compound & symmetry & case & theory & remark & result & expt. \\
\hline
cubic Zr$_{2}$C & - & - & DFT-HSE06 & doubtful: it includes the strain energy of another functional's geometry & ΔH$_{f}$ -0.79 eV/atom & - \\
ZrRuRhGa (110) surface & F$\bar{4}$3m & 11.0 Å film & DFT-PBEsol & - & E$_{vac}$ − E$_{F}$ 4.26 eV & - \\
cubic ZrAl$_{3}$ (111) surface & - & 11.8 Å film & DFT-r2SCAN & - & D(E) averaged from about 0.2 eV below to about 0.2 eV above E$_{F}$ 0.279 states/eV per atom & - \\
BPSe4 & I-4 & (100) surface, 5.6 Å film & r²SCAN+rVV10 & - & E$_{vac}$ − E$_{CBM}$ 4.28 eV & - \\
Ti$_{4}$Al & C2/c & $\mathrm{Sn_{Al}}$, 1 in 6 & DFT-PBEsol & - & substitutional energy -0.40 eV & - \\
Y$_{3}$PtPd$_{2}$Sn$_{3}$ (10$\bar{1}$0) surface & P$\bar{6}$2m & 19.3 Å film & BEEF-vdW & - & E$_{vac}$ − E$_{F}$ 3.46 eV & - \\
Ag$_{3}$Pd$_{2}$Sn & C2 & - & AM05 & - & D(E) averaged from about 0.4 eV below to about 0.4 eV above E$_{F}$ 0.369 states/eV per atom & - \\
Mn$_{3}$FeCoPd$_{2}$Ni & C2/m & - & HISS & - & D(E) averaged from about 0.4 eV below to about 0.4 eV above E$_{F}$ 0.181 states/eV per atom; near-E$_{F}$ spin polarization 32.84 %; max. atomic spin moment m$_{s}$ 4.222 μ_B & - \\
Y$_{2}$CoNiB$_{2}$N$_{2}$ & P$\bar{4}$m2 & - & PBEsol+DMFT & - & largest persistent d-electron local moment in the paramagnet 0.117 μ_B; instantaneous d-shell moment (maximum over sites) 1.425 μ_B & - \\
YInSe$_{2}$ (11$\bar{2}$0) surface & R3m & 6.1 Å film & DFT-HSE06 & - & calculated VBM–CBM gap 2.04 eV & - \\
PbSnSSe & R$\bar{3}$m & - & DFT-PBEsol & - & volume per atom 26.0 Å3/atom & - \\
ScPd$_{3}$Au$_{3}$ & R$\bar{3}$ & - & PET-MAD-S 1.6 (machine-learned potential) & - & ΔH$_{f}$ -0.51 eV/atom & - \\
TaFe4Al3 & P4/mmm & - & DFT-HSE06 & - & D(E) averaged from about 0.2 eV below to about 0.2 eV above E$_{F}$ 0.368 states/eV per atom; near-E$_{F}$ spin polarization -31.45 %; max. atomic spin moment m$_{s}$ 2.627 μ_B & - \\
BaAu$_{2}$Ga$_{2}$ (100) surface & I4/mmm & 6.8 Å film & WC & - & E$_{vac}$ − E$_{F}$ 3.02 eV & - \\
GaS & R-3m & Fe substituting for Ga, 1 in 14 & rVV10 & - & total spin magnetic moment of the cell 3.074 μ_B; max. atomic spin moment m$_{s}$ 2.670 μ_B & - \\
Zr$_{2}$CoAl$_{8}$ & P4/mmm & neutral $\mathrm{Zr_{i}}$, 33-atom cell & MS-PBEl & - & D(E) averaged from about 0.4 eV below to about 0.4 eV above E$_{F}$ 0.399 states/eV per atom & - \\
HfZr4Zn & P4/mmm & (110) surface, 8.9 Å film & MACE-MPA-0 (machine-learned potential) & - & surface energy 1.47 J/m^2 & - \\
GaAl$_{3}$P$_{2}$Sb$_{2}$ & Amm2 & $\mathrm{In_{Ga}}$, 1 in 4 & DFT-HSE06 & doubtful: it includes the strain energy of another functional's geometry & substitutional energy 0.23 eV & - \\
ScTi4Rh5 & P4/mmm & (101) surface, 11.7 Å film & r²SCAN+SOC & doubtful: it includes the strain energy of another functional's geometry & surface energy 2.18 J/m^2 & - \\
Y$_{2}$Pt$_{3}$AuAl$_{4}$ & P$\bar{4}$m2 & - & DFT-PBEsol & - & D(E) averaged from about 0.4 eV below to about 0.4 eV above E$_{F}$ 0.575 states/eV per atom & - \\
TiSe$_{5}$ & Cmcm & - & HSE12s & doubtful: the k-points may have missed a band edge, or a crossing of bands & calculated energy of the lowest unoccupied state relative to the highest occupied state 0.034 eV & - \\
Ta7NbC4 & Pm & - & DFT-r2SCAN & - & ρ 14.10 g/cc; mean nearest-neighbor separation 2.172 Å; a-axis length 4.939 Å; cell length b 3.074 Å; c 10.92 Å; angle between the a and c axes of the conventional cell 90.04 deg & - \\
ZrNi$_{3}$Ge$_{2}$ & P6$_{3}$/mmc & $\mathrm{Ti_{Zr}}$, 1 in 6 & OFR2 & doubtful: it includes the strain energy of another functional's geometry & substitutional energy 0.93 eV & - \\
V3Al & Cmmm & (010) surface, 4.2 Å film & DFT-HSE06 & - & calculated VBM–CBM gap 0.00 eV & bulk V3Al (A15, Pm-3n): band gap 0 eV (a metal, no gap) \\
MnAlSi (010) surface & Pnma & 7.6 Å film & PET-OMat-S (machine-learned potential) & - & surface energy 2.29 J/m^2 & - \\
La$_{2}$VIr$_{4}$Si$_{3}$ & P$\bar{4}$m2 & $\mathrm{Ge_{Si}}$ (5-fold site), 1 in 9 & DFT-r2SCAN & - & a-axis length 4.174 Å; c 10.24 Å; average distance from the dopant site to its 5 nearest neighbors 2.512 Å; volumetric strain based on volume per atom 0.567 % & - \\
Au$_{4}$AgSn (100) surface & C2/m & 9.6 Å film & DFT-PBEsol & - & surface energy 0.80 J/m^2 & - \\
Pd2Au5AgHg & Cm & - & DFT-r2SCAN & - & average bond length from Ag to its 12 closest atoms 2.903 Å; average bond length from Hg to its 12 closest atoms 2.926 Å & - \\
SrTl$_{2}$S$_{2}$ & R$\bar{3}$m & - & DFT-HSE06 & - & calculated VBM–CBM gap 2.08 eV & - \\
V$_{9}$W & P2$_{1}$/m & - & DFT-PBEsol & - & lowest zone-centre optic mode frequency (negative when imaginary) 88.01 cm-1 & - \\
K4Ca4As3P & I4mm & - & DFT-PBEsol & - & volume per atom 31.9 Å3/atom & - \\
Ti$_{4}$Ag$_{3}$Au$_{5}$ & Imm2 & - & PET-OMat-S (machine-learned potential) & - & volume per atom 17.6 Å3/atom & - \\